Computed values

In2Al3NP4 in R3m by GFN1-xTB (tight binding) -> volume per atom 21.8 Å^3/atom
ordered In₂S₁.₅Te₁.₅ in #10 by PBE+D3(BJ) -> density of states within about 0.2 eV of the Fermi energy 0.194 states/eV per atom, G_Hill 17.67 GPa, modulus of elasticity (Hill average) 45.40 GPa
LaMn₂Ge₂ in #139 by LDA -> volume per atom 17.0 Å^3/atom
CsSn₄As₃ in #123 by PET-MAD-S 1.6 (machine-learned potential) (remark: doubtful: it relaxed to a cell whose proportions differ from the given one's by over 8%) -> wavenumber of the lowest-lying optical phonon at the Brillouin zone centre (negative if imaginary) -64.12 cm^-1
ordered MgS₀.₅Se₀.₅ in #115, +3.6% biaxial strain in (001), no Poisson relaxation by r2SCAN -> strain energy per atom 21.44 meV per atom, mean in-plane stress σ_∥ (positive = tensile) 3.699 GPa
LaYTa₂O₈ in #3 by SevenNet-l3i5 (machine-learned potential) -> volume per atom 13.4 Å^3/atom
GaBNP in P-6m2, +1% biaxial strain in the (0001) plane by HSE06@PBE -> theoretical band gap 1.38 eV
ordered HfS₀.₅Se₁.₅ in #156, +2% biaxial strain parallel to (0001) by rev-vdW-DF2 -> strain energy per atom 8.747 meV per atom, mean in-plane stress σ_∥ (positive = tensile) 2.771 GPa